- free-standing (001) slab of polar orthorhombic (Pca21) HfO2 with 8 cation layers, without surface passivation, polar axis along [001], surfaces designated by the film's polarization as cut: r2SCAN+rVV10 (remark: not checked against measurements; the film left that phase as it relaxed, and what it became depends on the search) half the slab's total excess 2D stress along the 5.01 Å lattice vector (tensile positive) 0.08 N/m, excess in-plane normal force per unit width per face perpendicular to the 5.01 Å cell edge (positive in tension) 4.77 N/m, absolute in-plane excess shear stress per surface parallel to the 5.01 Å cell edge 5.62 N/m